Calculated properties

Q: What does SevenNet-0 (machine-learned potential) give for Cr4CN3 (space group Cmmm) (remark: doubtful: it relaxed to a cell whose proportions differ from the given one's by over 8%)?
A: The min. optical phonon freq. at Γ (imag. as negative) is -209.7 cm⁻¹.